SnPtTeSSe2, neutral Se-on-Pt antisite defect (Se_Pt) in a sheet, 36-atom supercell by r2SCAN (remark: doubtful) => EA 4.43 eV
orthorhombic CuSbS2 (100) (space group Pnma, No. 62), d_slab = 6.0 Å by PBEsol => EA 4.77 eV; vs experimental value: CuSbS2 (Pnma): electron affinity 3.43 eV (XPS)
LiH (space group Fm-3m), (110) surface, 11.4 Å film by PBE => EA 1.30 eV
GeAsSe, nanosheet by vdW-DF-cx => EA 3.84 eV
monoclinic ordered Mo0.5W0.5S2 (space group Cm, No. 8), nanosheet, 3-layer slab by HSE06@PBE (remark: doubtful) => EA 3.73 eV
rock-salt PbSe (space group Fm-3m), (001) surface, 12.4 Å film by HSE06@PBE => EA 3.38 eV; vs experimental value: PbSe (Fm-3m): electron affinity 4.2 eV
orthorhombic TiWO5 (100) (space group Pmn21, No. 31), d_slab = 5.7 Å by PBE => EA 5.20 eV
MgPbS2 (space group Pmmn), (010) surface, 11.4 Å film by PBEsol => EA 3.06 eV
rhombohedral ordered In0.6Ga0.4P0.6As0.4 (11-20) (space group R3m, No. 160), d_slab = 8.2 Å by PBEsol => EA 3.99 eV
trigonal ordered HgSe0.5Te0.5 (11-20) (space group P3m1, No. 156), d_slab = 4.6 Å by WC => EA 3.62 eV
rhombohedral MgGeBr6 (space group R3, No. 146), nanosheet, layer number N = 1 by r2SCAN => EA 5.57 eV
TlSe-type TlInSe2 (101), d_slab = 10.4 Å by r2SCAN => EA 3.42 eV